bilayer WSSe at the midpoint between AbA/BcB and AbA/CaC stacking (bottom layer Se-W-S, top layer S-W-Se, read upward), P = 4 GPa along the layer normal, ABC notation starting at the bottom, uppercase for anion sites; HSE06-D3(BJ) on r2SCAN+rVV10 geometries (remark: not checked against measurements; sensitive to the layer spacing, which this method didn't relax); H − H(AbA BcB) 51.06 meV per unit cell